DFT results

Within SevenNet-l3i5 (machine-learned potential), Ta2AsP (space group P-6m2) is found to have a shear modulus (VRH average) of 92.41 GPa, a Young's modulus (Voigt–Reuss–Hill average) of 229.6 GPa, an elastic stiffness c11 of 209.5 GPa, an elastic stiffness c12 of 77.53 GPa, an elastic stiffness c13 of 122.2 GPa and an elastic stiffness c33 of 338.4 GPa.
BaSr3F8 (space group Pm-3m) was studied in PET-MAD-S 1.6+D3(BJ) (machine-learned potential), where its shear modulus (VRH average) equals 34.80 GPa, its Young's modulus (Voigt–Reuss–Hill average) equals 89.66 GPa, its Γ-point frequency of the computational cell's topmost phonon branch equals 357.8 cm⁻¹, its ΔH_mix relative to BaF2 (Fm-3m) and SrF2 (Fm-3m) equals 14.37 meV atom⁻¹, its Poisson's ratio (Hill) equals 0.288 and its longitudinal sound velocity v_l (polycrystalline) equals 5.090 km/s.
Within PET-OMat-S (machine-learned potential), Mo1 Ta1 W3 (space group Fmm2, #42) is found to have a shear modulus (VRH average) of 111.6 GPa, a Young's modulus (Voigt–Reuss–Hill average) of 293.4 GPa, a Poisson's ratio (Hill) of 0.315, a longitudinal sound velocity v_l (polycrystalline) of 4.966 km/s, a polycrystalline shear wave velocity of 2.583 km/s and a Debye temperature (elastic) of 338.4 K.
Pd2 S3 Te1 (space group P21, #4) was studied in MACE-MPA-0 (machine-learned potential), where its shear modulus (VRH average) equals 23.40 GPa, its Young's modulus (Voigt–Reuss–Hill average) equals 64.07 GPa and its Γ-point frequency of the computational cell's topmost phonon branch equals 273.2 cm⁻¹.
Within GFN1-xTB (tight binding), Al1 Ga1 In4 N6 (space group Cm, #8) is found to have a shear modulus (VRH average) of 34.56 GPa, a Young's modulus (Voigt–Reuss–Hill average) of 91.04 GPa, a Γ-point frequency of the computational cell's topmost phonon branch of 493.6 cm⁻¹, a ΔH_mix relative to Ga5AlN6 (P31m) and In5AlN6 (P31m) of -42.26 meV atom⁻¹, a Poisson's ratio (Hill) of 0.317 and an empirically predicted hardness H_V of 5.218 GPa.
Within Stillinger-Weber (force field), Cd3 Se1 Te3 Zn1 (space group R3m, #160) is found to have a shear modulus (VRH average) of 22.14 GPa, a Young's modulus (Voigt–Reuss–Hill average) of 57.55 GPa, a Γ-point frequency of the computational cell's topmost phonon branch of 278.6 cm⁻¹, a ΔH_mix relative to Cd3ZnSe4 (P-43m) and Cd3ZnTe4 (P-43m) of 10.15 meV atom⁻¹, a Poisson's ratio (Hill) of 0.299 and a longitudinal sound velocity v_l (polycrystalline) of 3.649 km/s.
Within MACE-MPA-0 (machine-learned potential), Ag1 W4 (space group I4/mmm, #139) is found to have a shear modulus (VRH average) of 79.66 GPa, a Young's modulus (Voigt–Reuss–Hill average) of 213.4 GPa, an elastic stiffness c11 of 310.4 GPa, an elastic stiffness c12 of 203.0 GPa, an elastic stiffness c13 of 169.7 GPa and an elastic stiffness c33 of 295.0 GPa.
Mg1 O2 Zn1 (space group P4/mmm, #123) was studied in PBEsol, where its shear modulus (VRH average) equals 92.74 GPa, its Young's modulus (Voigt–Reuss–Hill average) equals 234.4 GPa, its ΔH_mix relative to MgO (Fm-3m) and ZnO (Fm-3m) equals -2.157 meV atom⁻¹, its Poisson's ratio (Hill) equals 0.264, its longitudinal sound velocity v_l (polycrystalline) equals 7.489 km/s and its polycrystalline shear wave velocity equals 4.241 km/s.
Within EAM (force field), CuAu7 (space group Fm-3m) is found to have a shear modulus (VRH average) of 32.48 GPa, a Young's modulus (Voigt–Reuss–Hill average) of 91.46 GPa, an elastic stiffness c11 of 188.5 GPa, an elastic stiffness c12 of 153.9 GPa, an elastic stiffness c44 of 49.48 GPa and a Poisson's ratio (Hill) of 0.408.
Within PET-OMat-S (machine-learned potential), Be6 Se1 Te5 (space group Cm, #8) is found to have a shear modulus (VRH average) of 41.24 GPa, a Young's modulus (Voigt–Reuss–Hill average) of 99.90 GPa, a Γ-point frequency of the computational cell's topmost phonon branch of 509.6 cm⁻¹, a ΔH_mix relative to BeSe (F-43m) and BeTe (F-43m) of 14.63 meV atom⁻¹, a Poisson's ratio (Hill) of 0.211 and a longitudinal sound velocity v_l (polycrystalline) of 4.797 km/s.
Within MACE-MPA-0 (machine-learned potential), Ge2 Si5 Sn1 (space group Pm, #6) is found to have a shear modulus (VRH average) of 37.34 GPa, a Young's modulus (Voigt–Reuss–Hill average) of 96.12 GPa and a ΔH_mix relative to Sn3Si5 (Pm) and Ge3Si5 (Pm) of 11.08 meV atom⁻¹.
Within MACE-MPA-0 (machine-learned potential), Ge1 Mg1 O6 Sn1 Zn1 (space group R3, #146) is found to have a shear modulus (VRH average) of 68.83 GPa, a Young's modulus (Voigt–Reuss–Hill average) of 179.8 GPa, an elastic stiffness c11 of 298.3 GPa, an elastic stiffness c12 of 130.6 GPa, an elastic stiffness c13 of 82.30 GPa and an elastic stiffness c33 of 229.1 GPa.
Within PET-OMat-S (machine-learned potential), Hf5TiN6 (space group P-3m1) is found to have a shear modulus (VRH average) of 142.3 GPa, a Young's modulus (Voigt–Reuss–Hill average) of 359.1 GPa, an elastic stiffness c11 of 428.3 GPa, an elastic stiffness c12 of 147.8 GPa, an elastic stiffness c13 of 175.5 GPa and an elastic stiffness c33 of 406.9 GPa.
Within SevenNet-l3i5+D3(BJ) (machine-learned potential), Gd1 N3 Y2 (space group P-3m1, #164) is found to have a shear modulus (VRH average) of 105.4 GPa, a Young's modulus (Voigt–Reuss–Hill average) of 259.8 GPa, an elastic stiffness c11 of 302.8 GPa, an elastic stiffness c12 of 91.34 GPa, an elastic stiffness c13 of 90.82 GPa and an elastic stiffness c33 of 305.3 GPa.
BaSrZrMnO6 (space group Pmmm) was studied in PET-OMat-S (machine-learned potential) (remark: not the ground state), where its shear modulus (VRH average) equals 92.74 GPa, its Young's modulus (Voigt–Reuss–Hill average) equals 226.9 GPa and its Γ-point frequency of the computational cell's topmost phonon branch equals 698.1 cm⁻¹.
Within MACE-MPA-0+D3(BJ) (machine-learned potential), InGaSeTe (space group R3m) is found to have a shear modulus (VRH average) of 16.78 GPa, a Young's modulus (Voigt–Reuss–Hill average) of 41.70 GPa, an elastic stiffness c11 of 56.41 GPa, an elastic stiffness c12 of 18.36 GPa, an elastic stiffness c13 of 12.38 GPa and an elastic stiffness c33 of 45.95 GPa.
Au3 Na4 Pb4 Pd1 (space group C222, #21) was studied in PET-OMat-S (machine-learned potential), where its shear modulus (VRH average) equals 11.50 GPa, its Young's modulus (Voigt–Reuss–Hill average) equals 31.60 GPa, its Γ-point frequency of the computational cell's topmost phonon branch equals 164.6 cm⁻¹ and its ΔH_mix relative to NaAuPb (Fmmm) and NaPdPb (Fmmm) equals -3.105 meV atom⁻¹.
Al1 In1 O3 (space group Cm, #8) was studied in MACE-MPA-0+D3(BJ) (machine-learned potential), where its shear modulus (VRH average) equals 46.32 GPa, its Young's modulus (Voigt–Reuss–Hill average) equals 127.1 GPa and its Γ-point frequency of the computational cell's topmost phonon branch equals 767.7 cm⁻¹.
Al5 Co2 Cu2 Ni1 (space group P4mm, #99) was studied in PET-OMat-S (machine-learned potential), where its shear modulus (VRH average) equals 67.55 GPa, its Young's modulus (Voigt–Reuss–Hill average) equals 175.1 GPa, its elastic stiffness c11 equals 192.2 GPa, its elastic stiffness c12 equals 118.8 GPa, its elastic stiffness c13 equals 122.7 GPa and its elastic stiffness c33 equals 173.3 GPa.
Within PBE, Si is found to have a shear modulus (VRH average) of 62.12 GPa, a Young's modulus (Voigt–Reuss–Hill average) of 151.1 GPa, an elastic stiffness c11 of 152.5 GPa, an elastic stiffness c12 of 56.69 GPa, an elastic stiffness c44 of 73.89 GPa and a Poisson's ratio (Hill) of 0.216. In the lab, it shows a shear modulus of 66.2 GPa, a Young's modulus of 160 GPa (298 K), a C11 of 165.64 GPa (diamond, single crystal), a C12 of 63.9 GPa (diamond, single crystal, pure), a C44 of 79.62 GPa (cubic, single crystal, 298 K) and a Poisson's ratio of 0.22 (diamond, single crystal).
Within SevenNet-0 (machine-learned potential), WSiC2 (space group P3m1) is found to have a shear modulus (VRH average) of 56.19 GPa, a Young's modulus (Voigt–Reuss–Hill average) of 155.6 GPa, an elastic stiffness c11 of 315.9 GPa, an elastic stiffness c12 of 169.6 GPa, an elastic stiffness c13 of 178.9 GPa and an elastic stiffness c33 of 343.9 GPa.
Within PET-OMat-S (machine-learned potential), Ga1 In3 Sb4 (space group Cm, #8) is found to have a shear modulus (VRH average) of 18.13 GPa, a Young's modulus (Voigt–Reuss–Hill average) of 46.71 GPa, a Poisson's ratio (Hill) of 0.288, an empirically predicted hardness H_V of 2.737 GPa, a longitudinal sound velocity v_l (polycrystalline) of 3.372 km/s and a polycrystalline shear wave velocity of 1.839 km/s.
Co2NiPt2CuAl6 (space group Pmm2) was studied in PET-OMat-S (machine-learned potential), where its shear modulus (VRH average) equals 64.37 GPa, its Young's modulus (Voigt–Reuss–Hill average) equals 170.4 GPa, its Γ-point frequency of the computational cell's topmost phonon branch equals 355.2 cm⁻¹ and its ΔH_mix relative to Co2Ni3CuAl6 (Pmm2) and Co2Pt3CuAl6 (Pmm2) equals 1.883 meV atom⁻¹.
Co2 Mn1 Ni1 Pd12 (space group I4/mmm, #139) was studied in SevenNet-l3i5 (machine-learned potential), where its shear modulus (VRH average) equals 60.37 GPa, its Young's modulus (Voigt–Reuss–Hill average) equals 160.6 GPa, its Γ-point frequency of the computational cell's topmost phonon branch equals 234.7 cm⁻¹, its ΔH_mix relative to MnCoPd6 (P4/mmm) and NiCoPd6 (P4/mmm) equals 4.422 meV atom⁻¹, its Poisson's ratio (Hill) equals 0.330 and its longitudinal sound velocity v_l (polycrystalline) equals 4.734 km/s.